| Formula | Space group | System | Theory | Remark | Result |
|---|---|---|---|---|---|
| 4H-SiC | P63mc | Zn on C's site, 4H polytype, hexagonal (h) C site, neutral, 2 unpaired electrons | DFT-HSE06 | its small supercell probably lowers the symmetry; from a small supercell, whose images affect the defect strongly | on-site force constant of Zn along the softest direction 15.3 eV/Å²; on-site force constant of Zn along the intermediate principal axis 15.4 eV/Å²; on-site spring constant k_max of zinc in the direction of greatest stiffness 22.8 eV/Å² |
| diamond-cubic Ge | Fd-3m, cubic | point defect Zn_{Ge}, q = -2 | DFT-HSE06 | - | isotropic on-site force constant of Zn 8.7 eV/Å² |